First-principles data

When Fe$_{3}$CoPt$_{2}$ (space group #123) is calculated with PBEsol, the lowest zone-center optical phonon frequency (negative if imaginary) is 68.29 cm⁻¹. We ran HSE06 on B19 TiPt (space group #51) (+4.5% uniaxial strain along [001]) and found that its lowest zone-center optical phonon frequency (negative if imaginary) is 66.06 cm⁻¹. We ran PBEsol on Rh3PtAl4 (space group P4/mmm) and found that its lowest zone-center optical phonon frequency (negative if imaginary) is 79.29 cm⁻¹. When AuSbSn (space group #129) is calculated with PET-OMAD-S (machine-learned potential) (remark: doubtful: it relaxed to a cell whose proportions differ from the given one's by over 8%), the lowest zone-center optical phonon frequency (negative if imaginary) is -41.97 cm⁻¹. We ran PBEsol on HfPt$_{5}$ (space group #65) and found that its lowest zone-center optical phonon frequency (negative if imaginary) is 95.91 cm⁻¹. We ran PBEsol on ordered Ba$_{0.5}$Sr$_{0.5}$GeO$_{3}$ (space group #225) and found that its lowest zone-center optical phonon frequency (negative if imaginary) is 71.45 cm⁻¹. When SnSe$_{2}$ (space group #122) (on the lattice of GeSe2) is calculated with PBEsol, the lowest zone-center optical phonon frequency (negative if imaginary) is 42.17 cm⁻¹. When Ta$_{2}$Si (space group #140) (-3% biaxial strain in the (001) plane) is calculated with PET-OMAD-S (machine-learned potential), the lowest zone-center optical phonon frequency (negative if imaginary) is 69.59 cm⁻¹.